Simulation summary

Crystal  Space group  Case  Method  Remark  Result
overlayer of SiH$_3$ on Si-terminated C54-phase TiSi$_2$(111)  -  in-plane cell area 1.36 nm²  RPBE//rev-vdW-DF2  not checked against measurements  mean formation energy per adsorbate at 0.7 per nm², against SiH$_4$(g) and H$_2$(g) 0.02 eV; mean formation energy per adsorbate at 2.9 per nm², against SiH$_4$(g) and H$_2$(g) 0.13 eV; mean formation energy per adsorbate at 4.4 per nm², against SiH$_4$(g) and H$_2$(g) 0.13 eV
reaction Ru(CH2CHCHCH2)(PhEt)* + O* → Ru(CH2CHCHCH)(PhEt)* + OH* on Ru(10-11)  -  PhEt: ethylbenzene  optB88-vdW//rev-vdW-DF2  this method puts whole depositions too far uphill  energy of reaction with all species adsorbed separately 0.54 eV
wurtzite AlN  P63mc  Ru on Al's site, charge +1, atom: N with 3 Al at 1.91 to 1.92 Å and 1 Ru at 1.95 Å, 1.9 Å from the defect  r²SCAN  -  ground-state Bader charge of N -1.92 e; change in N Bader charge relative to the perfect crystal 0.48 e
ZrNiH$_3$  Cmcm  after r2SCAN structural relaxation, unit cell with a < c < b  r2SCAN with spin–orbit coupling + Boltzmann transport with a constant mean free path  not checked against measurements  Δρ$_⊥$/ρ$_0$ (orbital, averaged over three axes, Bλ = 100 T·nm) 0.81 %; Δρ$_⊥$/ρ$_0$ (orbital, averaged over three axes, Bλ = 1000 T·nm) 23 %; three-axis-averaged longitudinal orbital magnetoresistance at Bλ = 100 T·nm 0.15 %; three-axis-averaged longitudinal orbital magnetoresistance at Bλ = 1000 T·nm 5.5 %
SiC  P6$_3$mc  substitutional Al on the Si site at the C core of the basal 90° Shockley partial dislocation, 4H polytype, Burgers vector 1/3⟨1-100⟩, line along ⟨11-20⟩, glide plane (0001), core structure: glide set, with the double-period reconstruction, one defect per 12.3 Å of line  HSE06 on r2SCAN geometries  the same calculation in r2SCAN missed its lab check in Si  defect–dislocation interaction energy, attraction counted as positive, Fermi energy 0.49 eV above the valence band edge 0.49 eV; defect–dislocation interaction energy, attraction counted as positive, Fermi energy 2.91 eV above the valence band edge 0.49 eV
amorphous indium-gallium oxide (1:1 In:Ga)  -  O atom (bonded to 4 In; 2.83 Å from the defect) at an O vacancy holding one H (charge +1; as H on metal; the missing O was bonded to 1 In and 2 Ga; nearest metals Ga at 1.8 Å, In at 2.0 Å, Ga at 2.7 Å, Ga at 3.0 Å and In at 3.2 Å)  r²SCAN  not checked against measurements; a learned potential made the glass; without the cell's charged background, about 0.2 eV higher per unit of positive charge; with the core hole its sign may differ  initial-state O 1s core-level binding energy shift relative to the O average in the defect-free film 0.42 eV; initial-state O 1s core-level shift (CLS) from the same atom's binding energy in the pristine structure 0.07 eV
low-density amorphous InGaZnO$_4$ (5.53 g/cm³)  -  Zn atom (bonded to 3 O and 1 H; to 4 O without the defect; 1.88 Å from the defect) at an O vacancy holding two H (charge 0; as two H on metals; the missing O was bonded to 2 In and 2 Zn; nearest metals In at 2.0 Å, Zn at 2.2 Å, In at 2.3 Å, Zn at 2.5 Å and Zn at 3.5 Å)  r²SCAN  not checked against measurements; a learned potential made the glass; with the core hole its sign may differ  initial-state Zn 1s core-level binding energy shift relative to the Zn average in the defect-free film 0.56 eV; initial-state Zn 1s core-level shift (CLS) from the same atom's binding energy in the pristine structure 0.33 eV
amorphous indium-zinc oxide (1:3 In:Zn)  -  O atom (bonded to 4 Zn; 3.73 Å from the defect) at interstitial H (charge -1; as a hydroxyl; nearest metals Zn at 2.3 Å, Zn at 2.5 Å, Zn at 2.6 Å, In at 2.7 Å and Zn at 3.0 Å)  HSE06 on r2SCAN geometries  such values missed their lab check; a learned potential made the glass; it may ionize in a larger cell; metals trap two of the electrons, and in HSE06 such forms are almost never as stable as charge +1  ¹⁷O QCC (C_Q) -1.74 MHz
the gas-phase reaction [Mo(OMe)5]2 → 2 Mo(OMe)5  -  -  a collision-limit estimate on PBE0-D3(BJ)  not checked against measurements; a ground state's spin is unsure  log10 of an upper bound on the high-pressure rate constant in s⁻¹ at 200 °C 10.3; log10 of an upper bound on the high-pressure rate constant in s⁻¹ at 300 °C 12.3
zinc-blende GeSi  F-43m  interstitial Fe, ordered model, neutral, 2 unpaired electrons, 1e20 defects/cm³  r2SCAN + T-matrix and Boltzmann transport  this method missed its lab check; leaves out scattering by the defect's spin or reorientation; the real, disordered material conducts heat much less well  phononic thermal conductivity k$_{ph}$ at 200 K 103 W/m-K; phononic thermal conductivity k$_{ph}$ at 400 K 58.5 W/m-K; phononic thermal conductivity k$_{ph}$ at 600 K 42.2 W/m-K
Al$_8$Mo$_3$  C2/m  native Mo interstitial (Mo$_{\mathrm{i}}$), lowest-energy non-dumbbell interstitial found, in an open site, β = 101°  PBEsol + dilute-defect thermodynamics  not checked against measurements  effective formation energy at 300 °C in the stoichiometric crystal 5.58 eV; Arrhenius formation energy at 300 °C in Al-rich material (0.2 at.% excess Al) 6.92 eV; Arrhenius formation energy at 300 °C in Mo-rich material (0.2 at.% excess Mo) 4.34 eV
gaseous AgH  -  name: silver monohydride  ωB97M-V//ωB97X-D3(BJ)  -  H 1s character of the vertically ionized orbital 45 %; Ag 5s character of the vertically ionized orbital 37 %; Ag 4d character of the vertically ionized orbital 14 %; root-mean-square radius of the orbital emptied on vertical ionisation 1.5 angstrom
Cu  Fm-3m  (111)[11-2] shear loading, all other σ$_{ij}$ = 0  r²SCAN  -  effective elastic constant of the slowest sound wave at shear strain γ = 10.5% 12.9 GPa
α-cristobalite SiO$_2$(101) terminated by 4.9 non-geminal single silanol groups per nm²  -  reaction O-BCl2* + NH3 → O-BCl(NH2)* + HCl (co-reactant's ligand exchange; following O-H* + BCl3 → O-BCl2* + HCl; the grafted B is bonded to one O of the surface), A = 1.63 nm² per surface cell  transition-state theory on rev-vdW-DF2//r2SCAN+rVV10  r2SCAN+rVV10 missed its lab check on barriers; the products lie above the transition state  base-10 logarithm of the per-site rate (s⁻¹, per free site) of barrier crossing from the gas at 1 Torr and 400 °C 4.8; log10 of the rate constant in s⁻¹ from the adsorbed state at 100 °C 1.2; log10 of the rate constant in s⁻¹ from the adsorbed state at 200 °C 3.8; log10 of the rate constant in s⁻¹ from the adsorbed state at 300 °C 5.5; log10 of the rate constant in s⁻¹ from the adsorbed state at 400 °C 6.7
aqueous cleavage of the Ga-O bond of [Ga(OH)3-OSi(OH)3]⁻ (a cluster model of a silicate of Ga) by F⁻  -  with 3 extra explicit water molecules and 1 M etchant, route where the new group first attaches to the metal  ωB97M-V/C-PCM//B3LYP-D4  this method missed its lab check; the change with temperature is unreliable; continuum solvation is poor at so high a charge; the metal has fewer neighbors than in many solids, so may react far more easily than its film; the metal may hold too few waters; ωB97M-V's barriers on metals are below measured ones; forms with a further bridge, which can be much lower, were left out  log10 of the Eyring rate constant per bond (s⁻¹) at 80 °C and 1 M etchant 3.7
the reaction AlCl* + H* → Al* + HCl* on Al-terminated Al3Ti(110)  -  -  harmonic transition-state theory on optB88-vdW//rev-vdW-DF2  the same calculation in rev-vdW-DF2 missed its lab check on barriers  log10 k$_{fwd}$ (s⁻¹ per site, unit coverages) at 200 °C -7.1; log10 k$_{fwd}$ (s⁻¹ per site, unit coverages) at 300 °C -3.5; log10 k$_{fwd}$ (s⁻¹ per site, unit coverages) at 400 °C -0.9; base-10 logarithm of the per-site reverse rate constant in s⁻¹ at 300 °C and unit coverages 9.5
gaseous pentakis(dimethylamido)niobium (Nb(NMe2)5)  -  N atom (bonded to 2 C and Nb; N-C 1.45 Å, N-Nb 1.99 Å), free molecule  PBEsol ΔSCF on r2SCAN+rVV10 geometries  its lab check passed, but lacked some of these elements  vacuum-referenced N 1s core-level binding energy calibrated against one experimental peak 403.27 eV; XPS chemical shift of N 1s vs. N bonded to 3 H in NH$_3$(g) -2.25 eV
gas-phase dissociation MoCp(OH)⁻ → Mo(OH)⁻ + Cp  -  -  ωB97M-V//ωB97X-D3(BJ)  not checked against measurements  D(0 K) 3.68 eV
Al$_{0.67}$Sc$_{0.33}$N:Ga (50 cat%), layered hexagonal structure with the layers fixed flat  -  cell and ions relaxed to zero stress, single Ga$_{24}$Sc$_{16}$Al$_8$N$_{48}$ SQS cell  GGA-PBEsol  -  lattice constant a 3.448 angstrom; cell parameter c 4.469 angstrom
β-Si3N4  P63/m  S on N's site, on the N site with 3 Si neighbours at a mean 1.74 Å, net spin 1 μB at charge -2 and 0 μB at charge -3, in a metastable form at charge -2  r2SCAN + one-dimensional multiphonon theory with HSE06 coupling  it has rearranged away from the named sites; one charge is never the lowest (negative U); a lower electronic state was found; the repulsion is overstated; depends on where the coupling is taken; such values missed their lab check badly, and real capture can be far faster  direct multiphonon electron capture cross-section at 300 K, charge state -2 1.5e-18 cm²
trigonally bonded (sp²) a-BN  -  one HCl molecule, energetically preferred site in one glass model, centered 2.63 Å from the nearest atom of the unperturbed network, closest approach H–N at 1.47 Å  rev-vdW-DF2 on r2SCAN+rVV10 geometries  not checked against measurements; the glass is a bond-switching model; for the intact gas, which may also react with the glass  solution energy (relative to the free gas, negative if bound) -0.12 eV
a single Mn adatom on monolayer WSe2  -  -  transition-state theory on rev-vdW-DF2 with r2SCAN+rVV10's prefactor  the same calculation in r2SCAN+rVV10 missed its lab check on barriers; only a scale, as the barrier is under 3 kT  single-path hopping rate in the most favourable direction at 100 °C 2.1e+11 s⁻¹; single-path hopping rate in the most favourable direction at 250 °C 4.7e+11 s⁻¹; single-path hopping rate in the most favourable direction at 400 °C 7.3e+11 s⁻¹
gas-phase dissociative ionization e⁻ + AsCl2(NHtBu) → AsCl(NHtBu) + Cl⁺ + 2 e⁻  -  -  r2SCAN-D4//ωB97X-D3(BJ)  not checked against measurements  thermochemical threshold at 0 K 16.36 eV
polar orthorhombic ZrO$_2$ (space group 29) with cation-site Gd at 6.25% and compensating O vacancies on 1.56% of the O sublattice  -  (111) thin film, 0% epitaxial strain, one Zr$_{30}$Gd$_2$O$_{63}$ SQS supercell, lowest unconstrained path found for ferroelectric switching of 32 f.u.  r2SCAN+rVV10  4f levels left out  volume per cation at the transition state 34.36 Å^3; calculated bandgap energy (at the transition state) 4.31 eV
Zr-doped rutile TiO$_2$ (5 Zr replacing Ti in 8 formula units)  -  single quasirandom supercell relaxed to zero stress, Imm2, referred to the ideal rutile cell with a ≤ b  r2SCAN+rVV10  not checked against measurements  a 4.771 angstrom; b 4.771 angstrom; unit-cell edge length c 3.142 angstrom; formula-unit volume 35.76 Å^3; largest cell-angle deviation Δθ$_{max}$ from 90° 0.5 °
[Zn(C$_4$H$_5$NO$_4$)(H$_2$O)$_3$] in water  -  octahedral, singlet, ligand bound by 1 amine N and 2 carboxyl O; ligand, in any protonation state: L-aspartate  B3LYP-D4/C-PCM with no outer waters  -  largest harmonic vibrational wave number ν̃ 3830 1/cm
Ru_4 cluster on α-Al$_2$O$_3$(0001) hydroxylated with 15.3 bridging OH per nm²  -  most stable configuration found, no reaction with the surface  r2SCAN+rVV10  this method missed its lab check  energy per atom above the bulk-metal reference 3.54 eV; E$_{bind}$ per atom, free-atom reference (positive = stable) 3.13 eV; reaction energy for dissociation into adsorbed fragments of 2 and 2 atoms 3.32 eV
the reaction CH3C(C)O* → CH2C(C)O* + H* on Mo(321)  -  -  RPBE//rev-vdW-DF2  -  activation energy (E$_a$) relative to the adsorbed reactant state 0.70 eV
gas-phase reaction ZrEt4 → ZrEt3 + Et  -  -  ωB97M(2)//PBE0-D3(BJ)  not checked against measurements  BDE_298 290.7 kJ mol⁻¹
wurtzite GaN  -  As-As pair (As$_{\mathrm{N}}$–As$_{\mathrm{N}}$), energetically preferred configuration in each charge state  r²SCAN  not checked against measurements  relaxation volume for q = +2, E$_F$ at the VBM 32.8 Å^3; V$_{rel}$ (q = +2, E$_F$ = CBM) 44.3 Å^3; change in formation energy per unit tensile biaxial strain in the (001) plane for charge state +2 with the Fermi level at the valence band maximum -526 meV/%; strain sensitivity of the defect formation energy under [100] uniaxial tensile stress, signed minimum over orientations (q = +2, Fermi level at VBM) -259 meV/%; formation energy change per unit tensile strain under [100] uniaxial stress, highest value over orientations, q = +2, E$_F$ at the valence band maximum -16 meV/%
gas-phase dissociative electron attachment e⁻ + TiF4(NCMe) → TiF4⁻ + MeCN  -  NCMe: acetonitrile  PBE0-D3(BJ)//ωB97X-D3(BJ)  not checked against measurements  thermochemical threshold at 0 K -1.07 eV
S vacancy in freestanding monolayer 1T-SnS$_2$  -  -  HSE  such values missed their lab check  (2+/+) CTL above the VBM 1.06 eV; (2+/+) CTL below the CBM 1.46 eV; ε(+2/+1) vs. vacuum -6.38 eV; (+/0) CTL above the VBM 1.33 eV; (+/0) CTL below the CBM 1.19 eV; ε(+1/0) vs. vacuum -6.11 eV